Simulation summary

* hawleyite (cadmium monosulfide), carbon at the sulfur position (C_S), 1 out of 16: HSE06 net spin magnetization integrated over the cell 2 μB, maximum site-projected spin moment 0.665 μB
* TlGaO2 (Ima2), magnesium at the thallium position (Mg_Tl), 1 out of 8: r²SCAN lattice constant a 5.771 Å, b 8.069 Å, unit-cell parameter c 5.334 Å, average distance from the impurity site to the 3 nearest atoms 2.032 Å, atomic volume change ΔΩ/Ω0 -1.119 %
* ZrTi2NiSi4 (Pm): r²SCAN lattice constant a 5.103 Å, b 3.689 Å, unit-cell parameter c 6.313 Å
* LiTl2FeF6 (Fm-3m), neutral fluorine vacancy (V_F), 40-atom supercell: r²SCAN (remark: doubtful: the run may have ended in a false, metastable or unconverged electronic or spin state) calculated largest energy gap near the Fermi level 2.312 eV, calculated ε(lowest unoccupied) − ε(highest occupied) 0.000 eV